First-principles data

According to r²SCAN+rVV10, RbBeI3 (C2/m) has an average net Bader charge per Rb atom of 0.85 e, an average net Bader charge per Be atom of 1.62 e and an average net Bader charge per I atom of -0.82 e. According to r²SCAN+U, CaEu2Cu2O6 (C2/c) has an average net Bader charge per Ca atom of 1.57 e, an average net Bader charge per Eu atom of 2.00 e, an average net Bader charge per Cu atom of 1.12 e and an average net Bader charge per O atom of -1.30 e. According to r2SCAN meta-GGA, Ca2Ag3Zn4Al (P-4m2) has an average net Bader charge per Ca atom of 1.42 e, an average net Bader charge per Ag atom of -0.81 e, an average net Bader charge per Zn atom of -0.27 e and an average net Bader charge per Al atom of 0.67 e. At the r2SCAN meta-GGA level, antiperovskite Y3TlC (Pm-3m) shows an average net Bader charge per Y atom of 1.62 e, an average net Bader charge per Tl atom of -2.46 e and an average net Bader charge per C atom of -2.41 e. According to r2SCAN meta-GGA, EuMnOsP2 (I-4m2) has an average net Bader charge per Eu atom of 1.37 e, an average net Bader charge per Mn atom of 0.77 e, an average net Bader charge per Os atom of -0.40 e and an average net Bader charge per P atom of -0.87 e. According to r²SCAN+rVV10, InZrCl5 (C2/c) has an average net Bader charge per In atom of 0.86 e, an average net Bader charge per Zr atom of 2.43 e and an average net Bader charge per Cl atom of -0.66 e. At the r²SCAN+rVV10 level, Y3Ag3Bi4 (I-43d) shows an average net Bader charge per Y atom of 1.71 e, an average net Bader charge per Ag atom of -0.75 e and an average net Bader charge per Bi atom of -0.71 e. At the r2SCAN meta-GGA level, YHf2N3 (Immm) shows an average net Bader charge per Y atom of 1.79 e, an average net Bader charge per Hf atom of 2.10 e and an average net Bader charge per N atom of -2.00 e. At the r2SCAN meta-GGA level, Fe14RuIr (Cmmm) shows an average net Bader charge per Fe atom of 0.13 e, an average net Bader charge per Ru atom of -0.60 e and an average net Bader charge per Ir atom of -1.18 e. At the r2SCAN meta-GGA level, Pd4Au5Zn (P4/mmm) shows an average net Bader charge per Pd atom of 0.07 e, an average net Bader charge per Au atom of -0.19 e and an average net Bader charge per Zn atom of 0.66 e. According to r²SCAN+U, CaMnF6 (C2/m) has an average net Bader charge per Ca atom of 1.73 e, an average net Bader charge per Mn atom of 2.31 e and an average net Bader charge per F atom of -0.67 e. At the r²SCAN+rVV10 level, InZrSe2 (P-3m1) shows an average net Bader charge per In atom of 0.49 e, an average net Bader charge per Zr atom of 1.86 e and an average net Bader charge per Se atom of -1.17 e. According to r²SCAN+rVV10, Bi2Sb3 (Cm) has an average net Bader charge per Bi atom of 0.24 e and an average net Bader charge per Sb atom of -0.16 e. At the r2SCAN meta-GGA level, CrFeRh6 (P4/mmm) shows an average net Bader charge per Cr atom of 1.04 e, an average net Bader charge per Fe atom of 0.77 e and an average net Bader charge per Rh atom of -0.30 e. At the r2SCAN meta-GGA level, Sr2Pt6GeSi (C2/m) shows an average net Bader charge per Sr atom of 1.48 e, an average net Bader charge per Pt atom of -0.80 e, an average net Bader charge per Ge atom of 0.49 e and an average net Bader charge per Si atom of 1.38 e. At the r2SCAN meta-GGA level, Sc2MnSi2 (C2/m) shows an average net Bader charge per Sc atom of 1.51 e, an average net Bader charge per Mn atom of -0.09 e and an average net Bader charge per Si atom of -1.46 e. According to r2SCAN meta-GGA, La3YIn2 (Pmc21) has an average net Bader charge per La atom of 0.87 e, an average net Bader charge per Y atom of 1.07 e and an average net Bader charge per In atom of -1.84 e. At the r²SCAN+rVV10 level, CoRhTe4 (P2/m) shows an average net Bader charge per Co atom of 0.11 e, an average net Bader charge per Rh atom of -0.24 e and an average net Bader charge per Te atom of 0.03 e. At the r²SCAN+U level, CuFeV2O7 (C2) shows an average net Bader charge per Cu atom of 0.98 e, an average net Bader charge per Fe atom of 1.99 e, an average net Bader charge per V atom of 2.29 e and an average net Bader charge per O atom of -1.08 e. According to r²SCAN+rVV10, Ti2AsSe2 (R-3m) has an average net Bader charge per Ti atom of 1.59 e, an average net Bader charge per As atom of -1.46 e and an average net Bader charge per Se atom of -0.86 e. At the r2SCAN meta-GGA level, Ba2Ga5Sn3 (P-4m2) shows an average net Bader charge per Ba atom of 1.27 e, an average net Bader charge per Ga atom of -0.30 e and an average net Bader charge per Sn atom of -0.35 e. At the r2SCAN meta-GGA level, La2MgO4 (Cmce) shows an average net Bader charge per La atom of 2.09 e, an average net Bader charge per Mg atom of 1.74 e and an average net Bader charge per O atom of -1.48 e. According to r2SCAN meta-GGA, Y3TaPt12 (P4/mmm) has an average net Bader charge per Y atom of 1.80 e, an average net Bader charge per Ta atom of 1.88 e and an average net Bader charge per Pt atom of -0.61 e. At the r²SCAN+rVV10 level, Ba2NiSbN (P4/mmm) shows an average net Bader charge per Ba atom of 1.27 e, an average net Bader charge per Ni atom of 0.17 e, an average net Bader charge per Sb atom of -1.34 e and an average net Bader charge per N atom of -1.38 e.